Task: estimate the r2SCAN+SOC result for the Vac_Sr⁰ defect in Sr₂ZnGa₄Al₃ (space group P4̄m2) (30-atom cell, from the pure elements) (remark: doubtful: it includes the strain energy of another functional's geometry).
Answer: defect formation enthalpy ΔHf 3.19 eV